DFT results

Formula; Space group; Method; Remark; Result
orthorhombic ScGe2NbO6; Amm2, No. 38; PBE; -; "mass density 4.486 g/cm³; average nearest-neighbor distance ⟨dNN⟩ 1.928 Å; a-axis lattice constant 7.926 Å; cell parameter along the b axis 5.883 Å; lattice constant c 6.020 Å; ⟨d⟩ from the Ge site to its 3 NNs 2.049 Å"
tetragonal Fe3MnPtNi; P4mm, No. 99; PBEsol; doubtful; "mass density 11.36 g/cm³; average nearest-neighbor distance ⟨dNN⟩ 2.486 Å; a-axis lattice constant 2.559 Å; lattice constant c 10.63 Å; ⟨d⟩ from the Mn site to its 14 NNs 2.639 Å"